Q: What does Eliashberg theory (on r2SCAN's linear response, with PBEsol's spin-orbit correction) give for AcPb3 (Pm-3m) (spin-orbit: if heavy)?
A: The intrinsic coherence length ξ0 (r²SCAN, SOC-corrected where applicable) is 36 nm, the spread of the SC gap Δ(k) over the FS (r2SCAN, incl. any SOC correction) is 17 % and the electron–phonon coupling constant times mean square phonon energy (r2SCAN, including any spin–orbit correction) is 61 meV².

Task: estimate the r2SCAN result for GdFeNi2Cu2 (Cmmm).
Answer: incompressibility 137 GPa

Task: estimate the HSE06+D3 result for rhombohedral Zn4AlSbTe4 (R3m).
Answer: magnetization M 0.00 μB per atom

Q: What does r2SCAN+rVV10 give for tetragonal TaV3O10 (P4/n)?
A: The computed energy band gap is 1.50 eV.